With AM05, we obtain for tetragonal ordered Mg0.5Zn0.5O (P4/mmm) ((001) biaxial strain, ε = -1.2%) a strain energy of 2.848 meV atom⁻¹ and a mean in-plane stress σ∥ (positive = tensile) of -4.257 GPa. Calculations on cubic BAs (uniaxial strain ∥ [001]: +1.6%) with DFT-LDA yield a strain energy of 2.690 meV atom⁻¹ and a σ (uniaxial, tension positive) of 4.095 GPa. With GFN1-xTB (tight binding), we obtain for gray tin (Sn) (uniaxial strain ∥ [110]: -2.4%) a strain energy of 3.771 meV atom⁻¹ and a σ (uniaxial, tension positive) of -1.393 GPa. With PET-MAD-S 1.6 (machine-learned potential), we obtain for cubic Mg2GeO4 (Fd-3m) ((001) biaxial strain, ε = +0.75%) a strain energy of 1.080 meV atom⁻¹ and a mean in-plane stress σ∥ (positive = tensile) of 2.271 GPa. Calculations on zinc-blende ZnS (F-43m) ((001) biaxial strain, ε = +1.2%) with Stillinger-Weber (force field) yield a strain energy of 1.446 meV atom⁻¹ and a mean in-plane stress σ∥ (positive = tensile) of 0.971 GPa. With DFT (PBEsol), we obtain for tetragonal ordered Mg0.5Hg0.5S (P-4m2) ((001) biaxial strain, ε∥ = +2%, ε⊥ = 0) a strain energy of 7.140 meV atom⁻¹ and a mean in-plane stress σ∥ (positive = tensile) of 2.361 GPa. Calculations on cubic Cs2TiCl6 (Fm-3m) ((001) biaxial strain, ε∥ = +1.6%, ε⊥ = 0) with DFT (PBEsol) yield a strain energy of 0.640 meV atom⁻¹ and a mean in-plane stress σ∥ (positive = tensile) of 0.386 GPa. Calculations on rhombohedral Y2C (R-3m) ((0001) biaxial strain, ε∥ = -3%, ε⊥ = 0) with PET-MAD-S 1.6 (machine-learned potential) yield a strain energy of 22.09 meV atom⁻¹ and a mean in-plane stress σ∥ (positive = tensile) of -5.491 GPa. Calculations on calcite CaCO3 ((0001) biaxial strain, ε = +0.8%) with PET-OMAD-S (machine-learned potential) yield a strain energy of 0.651 meV atom⁻¹ and a mean in-plane stress σ∥ (positive = tensile) of 1.054 GPa. Calculations on rhombohedral InAlO3 (R3m) ((0001) biaxial strain, ε = -1.2%) with DFT (PBE) yield a strain energy of 3.860 meV atom⁻¹ and a mean in-plane stress σ∥ (positive = tensile) of -4.189 GPa. With PET-MAD-S 1.6 (machine-learned potential), we obtain for zincite (ZnO) ((0001) biaxial strain, ε∥ = -2.4%, ε⊥ = 0) a strain energy of 14.78 meV atom⁻¹ and a mean in-plane stress σ∥ (positive = tensile) of -8.718 GPa. Calculations on hexagonal YSeH (P-6m2) (uniaxial strain ∥ [11-20]: +1.6%) with optB86b-vdW yield a strain energy of 1.968 meV atom⁻¹ and a σ (uniaxial, tension positive) of 2.443 GPa. With PET-MAD-S 1.6 (machine-learned potential), we obtain for BN (F-43m) (-2% biaxial strain in the (110) plane) a strain energy of 14.91 meV atom⁻¹ and a mean in-plane stress σ∥ (positive = tensile) of -21.04 GPa. With GFN1-xTB (tight binding), we obtain for zinc-blende BP (ε = +1% along [111], all other strain components zero) a strain energy of 1.379 meV atom⁻¹ and a σ (uniaxial, tension positive) of 3.655 GPa. With DFT (PBEsol), we obtain for cubic ZnSe (uniaxial strain ∥ [001]: -1.6%) a strain energy of 0.988 meV atom⁻¹ and a σ (uniaxial, tension positive) of -0.762 GPa. With GFN1-xTB (tight binding), we obtain for hexagonal diamond Si (P6_3/mmc) (shear strain of +1.5% between the [1-100] and [11-20] directions) a strain energy of 0.754 meV atom⁻¹ and a shear stress σs of 0.731 GPa. Calculations on perovskite MgCNi3 ((001) biaxial strain, ε = -1%) with MACE-MPA-0 (machine-learned potential) yield a strain energy of 2.476 meV atom⁻¹ and a mean in-plane stress σ∥ (positive = tensile) of -3.637 GPa. With PBE+rVV10L, we obtain for brucite MgH2O2 (P-3m1) (+0.5% uniaxial strain along [11-20]) a strain energy of 0.040 meV atom⁻¹ and a σ (uniaxial, tension positive) of 0.733 GPa. With DFT-LDA, we obtain for alpha-AlH3 ((10-10) biaxial strain, ε = +2%) a strain energy of 1.614 meV atom⁻¹ and a mean in-plane stress σ∥ (positive = tensile) of 2.482 GPa. With optB88-vdW, we obtain for tetragonal AlBAs2 (P-4m2) (uniaxial strain ∥ [100]: -0.5%) a strain energy of 0.230 meV atom⁻¹ and a σ (uniaxial, tension positive) of -0.794 GPa. Calculations on fluorite CdF2 ((001) biaxial strain, ε = +2.4%) with r2SCAN meta-GGA yield a strain energy of 8.601 meV atom⁻¹ and a mean in-plane stress σ∥ (positive = tensile) of 4.715 GPa. With PET-OMat-S (machine-learned potential), we obtain for gamma-TiCu (P4/nmm) ((001) biaxial strain, ε∥ = +3%, ε⊥ = 0) a strain energy of 20.53 meV atom⁻¹ and a mean in-plane stress σ∥ (positive = tensile) of 7.248 GPa. Calculations on cubic SrF2 ((001) biaxial strain, ε = -2.4%) with DFT (PBE) yield a strain energy of 8.068 meV atom⁻¹ and a mean in-plane stress σ∥ (positive = tensile) of -3.238 GPa. Calculations on trigonal BeZnSeTe (P3m1) ((0001) biaxial strain, ε = -1.5%) with PET-OMat-S+D3(BJ) (machine-learned potential) yield a strain energy of 4.597 meV atom⁻¹ and a mean in-plane stress σ∥ (positive = tensile) of -2.235 GPa.